Computed values

| formula | space group | case | method | remark | energy of formation [eV per atom] | expt. |
|---|---|---|---|---|---|---|
| Ga3As2Sb | Cm, No. 8 | - | PBEsol | - | -0.23 | - |
| Pb2SSe | Pmm2, No. 25 | - | r²SCAN | doubtful: it includes the strain energy of another functional's geometry | -0.66 | - |
| RuVCN | P63mc, No. 186 | - | PBEsol | - | -0.20 | - |
| PZT 50/50 (Pb2ZrTiO6) | P4/mmm, No. 123 | - | r²SCAN | - | -2.64 | - |
| TaNbMoSi6 | P2, No. 3 | - | PET-OMat-S (machine-learned potential) | - | -0.48 | - |
| GeNbO4 | R-3m, No. 166 | - | PBE | - | -1.78 | - |
| AlInN2 | Pm | Pm order with 44% unlike pairs | PBEsol | - | -0.47 | - |
| fluorite magnesium fluoride | - | - | RPBE | - | -3.22 | MgF2 (P42/mnm): formation enthalpy = -263.8 kcal/mol (298 K) |
| Ge2ZrTiO6 | Amm2, No. 38 | - | MACE-MPA-0 (machine-learned potential) | - | -2.34 | - |
| Rb2ZrWCl6 | P-3m1, No. 164 | - | PBE | - | -1.34 | - |
| Hf2TiSiO8 | I-4m2 | - | PBEsol | - | -3.30 | - |
| Ga3Al2B3N8 | Pmm2, No. 25 | - | PBEsol+D3(BJ) | doubtful: it includes the strain energy of another functional's geometry | -0.45 | - |
| ReSTe | R3m, No. 160 | - | r²SCAN+rVV10 | doubtful: it includes the strain energy of another functional's geometry | -0.07 | - |
| Ca4SnBi | P4mm, No. 99 | - | WC | doubtful: it includes the strain energy of another functional's geometry | -0.67 | - |
| NiMnP | P-62m, No. 189 | - | MACE-MPA-0 (machine-learned potential) | - | -0.58 | - |
| Sn2GeSi5 | Pm, No. 6 | - | PBE | - | 0.09 | - |
| TiNiGe2Si2 | C2, No. 5 | - | r²SCAN | - | -0.02 | - |
| Mo6GaAl | Pm-3 | - | PBEsol | - | -0.22 | - |
| Sr2SnTiO6 | Amm2 | - | LDA | - | -3.09 | - |
| MgZnO2 | P-4m2, No. 115 | - | LDA | - | -2.30 | - |
| ScYN2 | C2/m | - | TPSS | doubtful: it includes the strain energy of another functional's geometry | -1.86 | - |
| Al3AsBi2 | P3m1, No. 156 | - | r²SCAN | - | -0.14 | - |
| MgCdSe2 | I-42d, No. 122 | - | revPBE+D3(BJ) | - | -0.85 | - |
| VMn2Al | P42/mmc, No. 131 | - | MACE-MPA-0 (machine-learned potential) | - | -0.32 | - |